Within PBE+D3, the (11-20) surface of HgZnTe2 (P3m1) (6.7 Å film) is found to have a VBM depth below vacuum of 5.3 eV.
Within rSCAN, the (100) surface of InGaSTe (Pmn21) (8.2 Å film) is found to have a VBM depth below vacuum of 5.6 eV.